{"formula": "Os at the coincidence interface of Cu(111) with β-Si3N4(0001)", "case": "most stable site, one solute atom per 0.50 nm², matched at 9:1 surface cells, rotated by 0°, Si3N4 strained by -0.3% and -0.3%", "xc": "r²SCAN", "remark": "an idealized interface, with no sites tried inside the Si3N4", "shortest Os-N distance from the solute [Å]": 2.04, "shortest Os-Si distance from the solute [Å]": 2.45, "shortest Os-Cu distance from the solute [Å]": 2.46, "Bader charge of the Os solute [e]": -0.29, "Hirshfeld magnetic moment of the Os solute [μB]": 0.00, "Voronoi volume of the Os solute [Å³]": 12.5}